At the r²SCAN+rVV10 level, a free-standing (001) film of 4 cation layers cut from polar orthorhombic (Pca21) HfO2 (polar axis c, with 2 H2O taken up on each face and 1 × (H⁺ taken off on the positive face and H⁺ added on the negative face) per 26 Å² cell) (remark: the same calculation in HSE06 missed its lab check; sensitive to the arrangement of H; the k-mesh can miss a band edge) shows a depth of the bulk valence band maximum below the vacuum level of the positive polar face of 6.09 eV and an IE from the bulk valence band edge (P⁻ face) of 5.53 eV.
According to LAK on r²SCAN geometries, an In atom (bonded to 6 O at 2.07 to 2.31 Å) in low-density a-InGaZnO4 model with ρ = 4.75 g·cm⁻³ (defect-free quenched configuration #5) (remark: such values missed their lab check, which had only other elements; a learned potential made the glass) has a C_Q (e²qQ/h) of ¹¹⁵In of 216 MHz.
According to r²SCAN+rVV10, interstitial C in h-BN (P63/mmc) has a carbon Bader net charge at a total defect charge of +2 of 0.50 e, a carbon Bader net charge at a total defect charge of +1 of -0.06 e, a carbon Bader net charge at a total defect charge of -1 of -1.05 e and a carbon Bader net charge at a total defect charge of -2 of -1.85 e.
At the r²SCAN+rVV10 level, one chromium atom on an unsupported, defect-free monolayer of 1T-TiS2 (adsorbed state, relaxed) (remark: this method missed its lab check) shows a perpendicular distance from the mid-plane of the sheet of 2.32 Å.
According to RPBE on r²SCAN geometries, glide by [100] on the (011) slip plane of tungsten silicide (#139) (glide-plane interlayer distance 1.00 Å, stretched 3% perpendicular to the slip plane, enthalpy at that constant normal stress) (remark: not checked against measurements) has an unstable SFE with out-of-plane relaxation only of 1307 mJ/m².
According to r2SCAN meta-GGA, an In atom (bonded to 6 O; 3.54 Å from the defect) at interstitial H (charge -1; as H on metal; nearest metals Zn at 1.6 Å, Zn at 1.7 Å, Zn at 2.9 Å, Ga at 3.2 Å and In at 3.5 Å) in amorphous In-Ga-Zn-O (In:Ga:Zn = 1:1:4) (remark: such values missed their lab check, which had only other elements; a learned potential made the glass; usually not the lowest form at this charge; includes a lasting rearrangement of the glass) has a C_Q (e²qQ/h) of ¹¹⁵In of -118 MHz and an asymmetry parameter η of the electric field gradient tensor of 0.43.
According to PBEsol ΔSCF on r²SCAN+rVV10 geometries, a surface O atom (bonded to O and 2 Al; 2.3 Å below the adsorbate-free surface's top heavy atom) beside reacted F2 (split into 2 × F (on Al)) on a-Al2O3 functionalized with OH at 7.2 groups/nm² (θ = 0.90 nm⁻²) (remark: its lab check passed, but had no case like this; one small patch, and a learned potential made the glass; the surface is metastable, as it has a lower form; other products may be lower; less sure, as electrons probably drifted into a level that the hole pulls down) has an O 1s core ionization energy (relative to the vacuum level of the surface with no adsorbate, calibrated using one experimental peak) of 538.71 eV and an O 1s binding energy shift relative to the substrate peak of 2.67 eV.
At the ωB97M-V//ωB97X-D3(BJ) level, gaseous Pt(PMe3) (name: (trimethylphosphine)platinum) (remark: more diffuse functions might bind the anion more) shows a Pt 6s AO contribution to the excess-electron MO (optimized anion) of 44 %, a Pt 5d AO contribution to the excess-electron MO (optimized anion) of 10 %, a P 3p AO contribution to the excess-electron MO (optimized anion) of 9 %, a P 3s AO contribution to the excess-electron MO (optimized anion) of 9 %, an excess-electron MO fraction outside the free atoms' occupied AO shells (optimized anion) of 26 % and a root-mean-square orbital radius r_rms of the excess electron (relaxed anion) of 2.7 Å.
According to r2SCAN meta-GGA, an O atom (bonded to 3 In and 1 Ga; 3.12 Å from the defect) at an O vacancy holding two H (charge +2; as one H on metal and a hydroxyl; the missing O was bonded to 3 In and 1 Ga; nearest metals In at 2.2 Å, In at 2.2 Å, In at 2.3 Å, Ga at 2.4 Å and In at 3.1 Å) in amorphous In-Ga-Zn-O (In:Ga:Zn = 4:1:1) (remark: not checked against measurements; a learned potential made the glass; without the cell's charged background, about 0.2 eV higher per unit of positive charge; with the core hole its sign may differ) has an initial-state contribution to the O 1s binding energy shift from the average over O atoms in the defect-free film of 0.30 eV and an initial-state contribution to the O 1s binding energy shift, referenced to the same atom with no defect present of 0.00 eV.
At the r²SCAN+rVV10 level, 2H-WS2:Ta (P63/mmc, [Ta] = 5.7×10²⁰ cm⁻³, 3.12% of W sites) (bulk layered crystal, periodic array of neutral dopants, at the undoped r2SCAN+rVV10 lattice, site symmetry -6m2) (remark: not checked against measurements) shows a mean bond distance between the tantalum atom and its first neighbours of 2.442 Å, a Ta off-center displacement of 0.00 Å and a mean undoped-host bond length at the substitution site of 2.409 Å.
According to rev-vdW-DF2, an ordered monolayer of the phosphonic acid C2H7O3P (R-PO(OH)2 → RPO3H* + ½ H2, R = ethyl) on adsorbate-free TiN(100) (2-molecule cell, 3.2 molecules/nm²) (remark: this kind of calculation missed its lab check; such changes were mostly too negative) has a ΔWF upon coating of 0.34 eV.
At the DFT (PBEsol) level, Gd-substituted GaN in the zinc blende structure, with a Gd cation site fraction of 25% (fully relaxed, single Ga36Gd12N48 SQS) (remark: not checked against measurements) shows an a-axis lattice constant of 4.692 Å.
At the LAK on r²SCAN geometries level, an O atom (bonded to 3 In and 1 Zn; 2.73 Å from the defect) at interstitial H (charge -1; as H on metal; nearest metals Zn at 1.8 Å, In at 1.9 Å, Ga at 2.9 Å, Zn at 3.1 Å and In at 3.1 Å) in amorphous In-Ga-Zn-O (In:Ga:Zn = 3:2:1) (remark: such values missed their lab check; a learned potential made the glass; usually not the lowest form at this charge) shows a ¹⁷O NMR quadrupolar coupling parameter C_Q of 3.32 MHz.
According to DFT-LDA, a CuInP2S6-type monolayer of CuInP2Se6 at the transition state of uniform reversal with its dipole opposite to the polar form's (the polar form is taken with its dipole pointing up, in an applied vertical field D/ε0, positive upward, atoms held fixed) (remark: not checked against measurements) has an energy relative to its polar form at 2 V/nm of 69.89 meV per 10-atom cell.
According to ωB97M-V//ωB97X-D3(BJ), gaseous IrH(PF3)4 (name: hydridotetrakis(trifluorophosphine)iridium) has a P 3p AO contribution to the excess-electron MO (optimized anion) of 51 %, a F 2p AO contribution to the excess-electron MO (optimized anion) of 23 %, a P 3s AO contribution to the excess-electron MO (optimized anion) of 10 %, an Ir 5d AO contribution to the excess-electron MO (optimized anion) of 5 %, a H 1s AO contribution to the excess-electron MO (optimized anion) of 5 % and an excess-electron MO fraction outside the free atoms' occupied AO shells (optimized anion) of 5 %.
According to r²SCAN+rVV10//rev-vdW-DF2, SiClCH2CHCH2 adsorbed on Si-terminated MnP-type RhSi(011) (axes b < a < c) (remark: the same calculation in rev-vdW-DF2 missed its lab check) has a formation energy ΔE_f with respect to gaseous CH4, SiH4, HCl and H2 of 0.49 eV.